Simulation summary

When O-site F in rutile (TiO2) (defect charge of +1) is calculated with r2SCAN meta-GGA (remark: such values missed their lab check, which had only other elements), the initial-state Ti 2p core-level binding-energy shift relative to the perfect crystal (single atom 2.1 Å from the defect center, lower value of the 2 inequivalent sites at that distance) is -0.10 eV and the average initial-state Ti 2p core-level shift (CLS, binding-energy scale) from pristine bulk for 2 atoms in the shell 2.1 Å from the defect center, higher in value of the shell's 2 environments is -0.03 eV.
When a H interstitial defect in tetragonal SrTiO3 (defect charge of +1) is calculated with r2SCAN meta-GGA (remark: such values missed their lab check, which had only other elements), the Ti 2p EB(defective) − EB(pristine) in the initial-state picture for an atom 2.2 Å from the defect centre is -0.12 eV, the Ti 2p EB(defective) − EB(pristine) in the initial-state picture for an atom 2.3 Å from the defect centre is -0.11 eV, the initial-state EB(defective) − EB(pristine) for Sr 3d, averaged over 2 atoms 2.4 Å from the defect center is -0.03 eV and the initial-state EB(defective) − EB(pristine) for Sr 3d, averaged over 2 atoms 3.4 Å from the defect center is 0.05 eV.